First-principles data

crystal, system, theory, remark, nuclear quadrupole coupling constant C_Q of ⁷¹Ga [MHz], η (EFG)
amorphous InGaZnO4 (cooled at 3 K/ps), "Ga atom (bonded to 4 O; 3.87 Å from the defect) at an O vacancy holding two H (charge +2; as one H on metal and a hydroxyl; the missing O was bonded to 2 In, 1 Ga and 1 Zn; nearest metals Ga at 1.9 Å, Zn at 2.1 Å, In at 2.3 Å, In at 2.5 Å and Zn at 3.3 Å)", r²SCAN, such values missed their lab check; a learned potential made the glass, -17.7, 0.28